Compound  System  Method  Remark  Reactive adsorption energy from the gas (negative if exothermic) [eV]
F$_2$ adsorbed on amine-functionalized monoclinic HfO$_2$(001) with bridging NH$_2$ and bridging OH at 3.8 and 3.8 per nm², respectively  coverage 0.95 per nm², reacted: split into F (on N) and F (on Hf), 1 F-F bond opened  ωB97M-V//r2SCAN+rVV10  not checked against measurements; the surface is metastable, as it has a lower form; other products may be lower  -4.64